antimony-doped SnO2 (space group P42/mnm) with 4.17% of the tin substituted (1.1×10²¹ dopant atoms/cm³), periodic array of neutral dopants, at the undoped r2SCAN lattice, no spin-orbit coupling
functional: LAK on r²SCAN geometries
remark: not checked against measurements
free electrons per dopant: 1